Simulation summary

## trigonal Rb3CaSn2Br9 (P-3m1, No. 164)
r2SCAN+rVV10 results
electron effective mass: 0.49 electron masses

## monoclinic NaAgBe2F6 (C2/c, No. 15)
r²SCAN results
electron effective mass: 0.68 electron masses

## orthorhombic RbKAgAs (Ama2, No. 40)
r2SCAN+rVV10 results
electron effective mass: 0.43 electron masses

## Rb3Ac2PuTe6 (C2/m)
r2SCAN+rVV10 results
electron effective mass: 20.00 electron masses

## monoclinic CsRbSiO2S (C2/m, No. 12)
r2SCAN+rVV10 results
electron effective mass: 0.40 electron masses

## orthorhombic CsCuNpSe3 (Cmcm, No. 63)
r2SCAN+rVV10 results
electron effective mass: 4.00 electron masses

## orthorhombic Ba2Ac2S5 (Cmce, No. 64)
r2SCAN+rVV10 results
electron effective mass: 0.87 electron masses

## monoclinic C7H5F2NO (P2_1, No. 4)
r2SCAN+rVV10 results
electron effective mass: 4.00 electron masses

## GaSnF5 (Immm)
r²SCAN results
electron effective mass: 0.65 electron masses

## triclinic C22H36N4O12 (P-1, No. 2)
r2SCAN+rVV10 results
electron effective mass: 7.90 electron masses

## monoclinic K2DyTmSe4 (P2/m, No. 10)
r2SCAN+rVV10 results
electron effective mass: 0.53 electron masses

## orthorhombic Fe5Ge3O12 (Fdd2, No. 43)
r2SCAN+U results
electron effective mass: 6.00 electron masses

## tetragonal BiZnO2F (P4mm, No. 99)
r²SCAN results
electron effective mass: 0.40 electron masses

## Na3Y2CrO6 (C2/m)
r2SCAN+U results
electron effective mass: 2.80 electron masses

## orthorhombic RbV2O4(IO3)3 (Ima2, No. 46)
r²SCAN results
electron effective mass: 5.10 electron masses

## monoclinic Ba2MgSi2O7
r²SCAN results
electron effective mass: 0.48 electron masses

## monoclinic Na2Ag(CO3)2 (P2_1/c, No. 14)
r²SCAN results
electron effective mass: 6.20 electron masses

## trigonal Tl3Y(BO3)2 (P-3m1, No. 164)
r²SCAN results
electron effective mass: 0.85 electron masses

## triclinic C20H22B2N2O14 (P-1, No. 2)
r2SCAN+rVV10 results
electron effective mass: 8.30 electron masses

## monoclinic KAmSiS4 (P2_1, No. 4)
r2SCAN+rVV10 results
electron effective mass: 11.00 electron masses

## C16H13NO7Zn (P-1)
r2SCAN+rVV10 results
electron effective mass: 8.40 electron masses

## monoclinic C3H5LiO4 (P2_1/c, No. 14)
r2SCAN+rVV10 results
electron effective mass: 7.90 electron masses

## orthorhombic YZnInTe3 (Cmcm, No. 63)
r2SCAN+rVV10 results
electron effective mass: 0.48 electron masses

## PuNbO4 (C2/c)
r²SCAN results
electron effective mass: 5.70 electron masses

## monoclinic Bi3In5S12 (C2/m, No. 12)
r²SCAN results
electron effective mass: 0.93 electron masses

## trigonal Rb2NaRhH6 (P-3m1, No. 164)
r²SCAN results
electron effective mass: 1.00 electron masses

## chekhovichite (Bi2Te2O5(TeO3)2)
r²SCAN results
electron effective mass: 1.60 electron masses

## PbTe2 (Pnnm)
r2SCAN+rVV10 results
electron effective mass: 0.52 electron masses

## RaWO4 (I41/a)
r²SCAN results
electron effective mass: 2.20 electron masses

## GdInO3 (Pnma)
r²SCAN results
electron effective mass: 0.41 electron masses

## monoclinic Tl2AgF8 (C2/m, No. 12)
r²SCAN results
electron effective mass: 2.30 electron masses

## rhombohedral HgAsP (R3m, No. 160)
r2SCAN+rVV10 results
electron effective mass: 0.23 electron masses